{"formula": "Sc2ZrN3", "sg": "P-3m1", "case": "(10-12) surface", "xc": "r2SCAN meta-GGA", "surface energy [J/m2]": 1.5}
{"formula": "triclinic As₂O₂S(010) surface", "sg": "No. 1", "xc": "r2SCAN+rVV10", "surface energy [J/m2]": 0.1}
{"formula": "hexagonal CoBe₂ intermetallic", "sg": "No. 189", "case": "(10-10) surface plane, spin polarization neglected", "xc": "r2SCAN meta-GGA", "surface energy [J/m2]": 2.7}
{"formula": "cubic Cd₆InSb₄I₃(111) surface", "sg": "No. 225", "xc": "r2SCAN+rVV10", "surface energy [J/m2]": 0.2}
{"formula": "orthorhombic TiCr₂SiB₄(110) surface", "sg": "No. 47", "xc": "r2SCAN meta-GGA", "surface energy [J/m2]": 2.4}
{"formula": "PbYBiZrO6", "sg": "P4bm", "case": "(112) surface", "xc": "r2SCAN+rVV10", "remark": "may be polar", "surface energy [J/m2]": 0.9}
{"formula": "tetragonal LaLuTi₂O₅S₂(100) surface", "sg": "No. 107", "xc": "r2SCAN meta-GGA", "surface energy [J/m2]": 1.0}
{"formula": "NiPtS2Br2", "sg": "P-3m1", "case": "(01-13) surface", "xc": "r2SCAN+rVV10", "surface energy [J/m2]": 0.7}
{"formula": "orthorhombic sodium beryllium boride (NaBeB₄)", "sg": "No. 63", "case": "(131) surface plane", "xc": "r2SCAN+rVV10", "surface energy [J/m2]": 1.1}
{"formula": "rhombohedral barium iron platinum antimonide (BaFe₃PtSb₁₂)", "sg": "No. 148", "case": "(02-21) surface plane, spin polarization neglected", "xc": "r2SCAN meta-GGA", "surface energy [J/m2]": 0.9}
{"formula": "orthorhombic zirconium selenide (Zr₃Se₄)", "sg": "No. 65", "case": "(201) surface plane", "xc": "r2SCAN meta-GGA", "surface energy [J/m2]": 0.5}
{"formula": "cubic ErNbRu₂ intermetallic", "sg": "No. 225", "case": "(110) surface plane", "xc": "r2SCAN meta-GGA", "surface energy [J/m2]": 2.0}